First-principles data

Task: estimate the PBEsol result for boron interstitial migration in sphalerite (ZnS) (path: the lowest for long-range travel, charge -1) (remark: a rival form or path lies close; not checked against measurements).
Answer: lowest eigenvalue of the saddle-point elastic dipole tensor relative to the orientation-averaged ground state (positive for lattice expansion) -6.6 eV, second-largest eigenvalue of the migration dipole tensor P<sub>sad</sub> − ⟨P<sub>gs</sub>⟩, ground state averaged over its orientations, positive sign for dilation -1.3 eV and maximum eigenvalue of the elastic dipole difference P<sub>saddle</sub> − ⟨P<sub>gs</sub>⟩, with ⟨ ⟩ the average over orientations (positive = expansive) 6.9 eV

Task: estimate the r²SCAN+rVV10 result for the etch step (*N)(*O)2Si(OH) + H2O(g) + H2O(g) → (*O)2Si(OH)2 + *NH + H2O(g) (H2O breaking the Si-N back bond, with a second H2O as the proton's relay) on amorphous Si2N2O with 1.7 NH2, 3.4 OH and 3.4 NH per nm² (at the Si that starts bonded to O at 1.62, O at 1.63, O at 1.63 and N at 1.71 Å, whose 1.71 Å bond breaks, 1.18 nm² cell) (remark: not checked against measurements; its edge-sharing tetrahedra may be unusually reactive; one patch of a glass that a learned potential made; one site of one small amorphous model; the surface is metastable, as it has a lower form).
Answer: relative energy of the separated products (separated reactants = 0) -0.37 eV, energy of the adsorbed products relative to the separated reactants -1.02 eV and desorption energy of the gas-phase product 0.65 eV